DFT results

At the r2SCAN+D3(BJ) level, YSc4InN6 [Pm, #6] (remark: doubtful: it includes the strain energy of another functional's geometry) shows an energy of mixing from Sc5InN6 and Y5InN6 in the P2/m structure of 27.77 meV/atom.